First-principles data

MACE-MPA-0 (machine-learned potential) predicts that YZr₂Cu [P4mm, no. 99] (remark: without LO-TO splitting) has a maximum zone-center phonon frequency (no LO-TO splitting) of 166 1/cm.